DFT results

According to rev-vdW-DF2, tetragonal CdBaAsF in P4/nmm (uniaxially strained by +1% along [001]) has an electron effective mass m* of 0.19 mₑ.

According to AM05, orthorhombic HfSi<sub>2</sub>O<sub>6</sub> in C222 has an electron effective mass m* of 0.58 mₑ.

At the DFT-LDA level, cubic YRbCs<sub>2</sub>F<sub>6</sub> in Fm-3m shows an electron effective mass m* of 0.45 mₑ.

According to r2SCAN meta-GGA, rhombohedral LaBa<sub>2</sub>SbO<sub>6</sub> in R-3 (-2% isotropic strain within the (0001) plane) (remark: doubtful) has an electron effective mass m* of 0.68 mₑ.

At the r2SCAN meta-GGA level, Sc4AlGaN6 in C2/m shows an electron effective mass m* of 0.38 mₑ.

At the DFT (PBEsol) level, monoclinic Ga<sub>2</sub>Sc<sub>3</sub>N<sub>5</sub> in C2/m (-0.75% isotropic strain within the (001) plane) (remark: doubtful) shows an electron effective mass m* of 0.45 mₑ.

According to DFT-LDA, a sheet of Ga4SeS3 (+0.8% uniaxial strain in its plane, at right angles to a shortest lattice vector) has an electron effective mass m* of 0.19 mₑ.

According to DFT (PBE), Pb4SnSeTe4 in Imm2 (remark: doubtful) has an electron effective mass m* of 0.14 mₑ.

According to DFT (PBEsol), tetragonal Ga<sub>3</sub>In<sub>2</sub>P<sub>5</sub> in I-4m2 has an electron effective mass m* of 0.07 mₑ.

At the r2SCAN meta-GGA level, In4AlSb5 in R3m shows an electron effective mass m* of 0.02 mₑ.

At the rVV10 level, rhombohedral GaInSc<sub>2</sub>Se<sub>6</sub> in R3 (+2% biaxial strain in (0001), no Poisson relaxation) (remark: doubtful: the gap is so narrow that the bands may be inverted) shows an electron effective mass m* of 0.42 mₑ.

According to r2SCAN meta-GGA, cubic potassium antimonide in Fm-3m (at 1 GPa) has an electron effective mass m* of 0.18 mₑ.

According to AM05, a nanosheet of Mo<sub>2</sub>S<sub>3</sub>Se has an electron effective mass m* of 0.50 mₑ.

At the DFT (PBEsol) level, a sheet of W2Se3S (+4.8% biaxial strain in its plane) shows an electron effective mass m* of 0.29 mₑ.

At the DFT (PBEsol) level, rhombohedral Zr<sub>3</sub>Hf<sub>2</sub>O<sub>10</sub> in R-3m (+2% isotropic strain within the (0001) plane) shows an electron effective mass m* of 0.86 mₑ.

According to optB88-vdW, monoclinic PtZrS<sub>4</sub> in C2/m (uniaxially strained by -1.6% along [001]) has an electron effective mass m* of 0.40 mₑ.

At the PBE+D3 level, cubic Ga<sub>4</sub>MgCdO<sub>8</sub> in F-43m (+2% isotropic strain within the (001) plane) shows an electron effective mass m* of 0.24 mₑ.

At the MS2 level, trigonal AlInSb<sub>2</sub> in P3m1 shows an electron effective mass m* of 0.11 mₑ.

According to DFT (PBEsol), monoclinic Ba<sub>2</sub>TeO<sub>5</sub> in C2/c has an electron effective mass m* of 0.50 mₑ.

At the DFT (PBE) level, trigonal SnSi<sub>4</sub>C<sub>5</sub> in P3m1 (+3.38% shear deformation between [1-100] and [11-20]) shows an electron effective mass m* of 0.34 mₑ.

At the r2SCAN meta-GGA level, monoclinic WZrO<sub>5</sub> in Pm (+2% biaxial strain in (001), no Poisson relaxation) (remark: doubtful) shows an electron effective mass m* of 0.77 mₑ.

According to PBEsol+U, rhombohedral Mn<sub>2</sub>Ca<sub>3</sub>O<sub>8</sub> in R-3m has an electron effective mass m* of 1.53 mₑ.

According to r2SCAN meta-GGA, rhombohedral Ti<sub>2</sub>BiLiO<sub>6</sub> in R3 (+2% biaxial strain in (0001), no Poisson relaxation) (remark: doubtful) has an electron effective mass m* of 1.87 mₑ.

At the DFT (PBEsol) level, monoclinic WHfO<sub>5</sub> in Cm (-0.5% isotropic strain within the (100) plane) (remark: doubtful) shows an electron effective mass m* of 0.62 mₑ.